Within r2SCAN+rVV10, the band of the N-C stretch of CH2 bonded to C and N (mixed with the N-C stretch of CH3 bonded to N; the highest in wavenumber of 3 such; one mode per cell) at the reacting site before the step O-H* + O-Hf(NEtMe)3* → (O)2Hf(NEtMe)2* + HNEtMe (earlier: Hf(NEtMe)4 binds at O-H and loses NEtMe as HNEtMe) on amorphous SiO2 with 4.1 OH per nm² (1.5 nm² cell) (remark: such values missed their lab check in r2SCAN+rVV10; one small patch, and a learned potential made the glass) is found to have a harmonic normal-mode frequency of 1169 cm-1.